Calculated properties

HSE06 (relaxed in HSE06) gives the chlorine-on-oxygen substitutional defect in amorphous indium-gallium-zinc oxide (In:Ga:Zn molar ratio of 10:1:1) (in place of an O atom that had three In nearest neighbors at 2.01, 2.12 and 2.14 Å) (remark: a learned potential made the glass; not checked against measurements; one site in one model; includes a lasting rearrangement of the glass) a Fermi level, counted upwards from the conduction band minimum, at which the ion takes two electrons and parts into a neutral O vacancy and a distant ion (charge +1) of 0.49 eV. DFT-HSE06 predicts that one F atom replacing one O atom in amorphous In-Zn oxide (In:Zn atomic ratio 2:1) (in place of an O atom that had three In nearest neighbors at 2.04, 2.05 and 2.11 Å) (remark: a learned potential made the glass; not checked against measurements; one site in one model) has a Fermi level, counted upwards from the conduction band minimum, at which the ion takes two electrons and parts into a neutral O vacancy and a distant ion (charge +1) of 0.43 eV. DD-PBE0 predicts that one Cl atom replacing one O atom in amorphous In-Ga oxide (In:Ga atomic ratio 3:1) (site: O, original bonds: O–Ga 1.81 Å, O–Ga 1.99 Å, O–In 2.10 Å) (remark: a learned potential made the glass; not checked against measurements; one site in one model) has a Fermi level, counted upwards from the conduction band minimum, at which the ion takes two electrons and parts into a neutral O vacancy and a distant ion (charge +1) of 0.22 eV. DFT-HSE06 predicts that the fluorine-on-oxygen substitutional defect in amorphous indium-gallium-zinc oxide (In:Ga:Zn molar ratio of 1:3:2) (mean of the values at the individual sites) (remark: a learned potential made the glass; not checked against measurements) has a Fermi level, counted upwards from the conduction band minimum, at which the ion takes two electrons and parts into a neutral O vacancy and a distant ion (charge +1) of 0.22 eV. DFT-r2SCAN predicts that the fluorine-on-oxygen substitutional defect in amorphous indium-gallium-zinc oxide (In:Ga:Zn molar ratio of 4:2:3) (4-fold O site, pre-defect distances 1.89/1.92 Å to Ga and 2.29/2.30 Å to In) (remark: a learned potential made the glass; not checked against measurements; one site in one model) has a Fermi level, counted upwards from the conduction band minimum, at which the ion takes two electrons and parts into a neutral O vacancy and a distant ion (charge +1) of 1.05 eV. DFT-HSE06 predicts that the fluorine-on-oxygen substitutional defect in amorphous indium-gallium-zinc oxide (In:Ga:Zn molar ratio of 2:1:1) (original O-site coordination: 1 Zn + 3 In at 1.98, 2.07, 2.15 and 2.28 Å, respectively) (remark: a learned potential made the glass; not checked against measurements; one site in one model) has a Fermi level, counted upwards from the conduction band minimum, at which the ion takes two electrons and parts into a neutral O vacancy and a distant ion (charge +1) of 0.50 eV. HISS predicts that the fluorine-on-oxygen substitutional defect in amorphous indium-gallium-zinc oxide (In:Ga:Zn molar ratio of 3:1:1) (original O-site coordination: 1 Ga + 3 In at 1.87, 2.18, 2.25 and 2.30 Å, respectively) (remark: a learned potential made the glass; not checked against measurements; one site in one model) has a Fermi level, counted upwards from the conduction band minimum, at which the ion takes two electrons and parts into a neutral O vacancy and a distant ion (charge +1) of 0.41 eV. DFT-HSE06 gives the fluorine-on-oxygen substitutional defect in amorphous indium-gallium-zinc oxide (In:Ga:Zn molar ratio of 2:1:3) (site: O, original bonds: O–Zn 1.88 Å, O–Zn 1.92 Å, O–In 2.04 Å) (remark: a learned potential made the glass; not checked against measurements; one site in one model; includes a lasting rearrangement of the glass) a Fermi level, counted upwards from the conduction band minimum, at which the ion takes two electrons and parts into a neutral O vacancy and a distant ion (charge +1) of 0.73 eV. DD-PBE0 predicts that Cl on O's site in amorphous In-Zn oxide (In:Zn = 5:1) (at an O site originally bonded to In at 2.04 Å, In at 2.11 Å, In at 2.15 Å) (remark: a learned potential made the glass; not checked against measurements; one site in one model) has a Fermi level, counted upwards from the conduction band minimum, at which the ion takes two electrons and parts into a neutral O vacancy and a distant ion (charge +1) of 0.62 eV. HSE06 (relaxed in HSE06) predicts that Cl on O's site in amorphous InGaZnO4 (at an O site originally bonded to Ga at 1.83 Å, Zn at 1.93 Å, Zn at 1.96 Å) (remark: a learned potential made the glass; not checked against measurements; one site in one model; includes a lasting rearrangement of the glass) has a Fermi level, counted upwards from the conduction band minimum, at which the ion takes two electrons and parts into a neutral O vacancy and a distant ion (charge +1) of 1.17 eV. DFT-HSE06 gives one F atom replacing one O atom in amorphous Ga-Zn oxide (Ga:Zn atomic ratio 2:1) (site: O, original bonds: O–Ga 1.84 Å, O–Ga 1.88 Å, O–Zn 1.96 Å) (remark: a learned potential made the glass; not checked against measurements; one site in one model; includes a lasting rearrangement of the glass) a Fermi level, counted upwards from the conduction band minimum, at which the ion takes two electrons and parts into a neutral O vacancy and a distant ion (charge +1) of 0.33 eV. DD-PBE0 predicts that the fluorine-on-oxygen substitutional defect in amorphous indium-gallium-zinc oxide (In:Ga:Zn molar ratio of 3:1:2) (site: O, original bonds: O–Zn 1.93 Å, O–Zn 1.94 Å, O–In 2.05 Å) (remark: a learned potential made the glass; not checked against measurements; one site in one model) has a Fermi level, counted upwards from the conduction band minimum, at which the ion takes two electrons and parts into a neutral O vacancy and a distant ion (charge +1) of 0.39 eV. HISS gives F on O's site in amorphous Ga-Zn oxide (Ga:Zn = 1:1) (at an O site originally bonded to Ga at 1.84 Å, Ga at 1.86 Å, Zn at 1.94 Å) (remark: a learned potential made the glass; not checked against measurements; one site in one model) a Fermi level, counted upwards from the conduction band minimum, at which the ion takes two electrons and parts into a neutral O vacancy and a distant ion (charge +1) of -0.21 eV. DD-PBE0 predicts that one Cl atom replacing one O atom in amorphous In-Zn oxide (In:Zn atomic ratio 1:5) (4-fold O site, pre-defect distances 1.98/2.01 Å to Zn and 2.16/2.23 Å to In) (remark: a learned potential made the glass; not checked against measurements; one site in one model; may include the glass's own relaxation) has a Fermi level, counted upwards from the conduction band minimum, at which the ion takes two electrons and parts into a neutral O vacancy and a distant ion (charge +1) of 0.59 eV. DFT-HSE06 predicts that the fluorine-on-oxygen substitutional defect in amorphous indium-gallium-zinc oxide (In:Ga:Zn molar ratio of 1:3:6) (original O-site coordination: 1 Ga + 3 Zn at 1.93, 1.96, 1.99 and 2.05 Å, respectively) (remark: a learned potential made the glass; not checked against measurements; one site in one model; includes a lasting rearrangement of the glass) has a Fermi level, counted upwards from the conduction band minimum, at which the ion takes two electrons and parts into a neutral O vacancy and a distant ion (charge +1) of 0.66 eV. DFT-HSE06 predicts that the fluorine-on-oxygen substitutional defect in amorphous indium-gallium-zinc oxide (In:Ga:Zn molar ratio of 5:1:6) (in place of an O atom that had three In nearest neighbors at 2.14, 2.20 and 2.21 Å) (remark: a learned potential made the glass; not checked against measurements; one site in one model) has a Fermi level, counted upwards from the conduction band minimum, at which the ion takes two electrons and parts into a neutral O vacancy and a distant ion (charge +1) of 0.59 eV.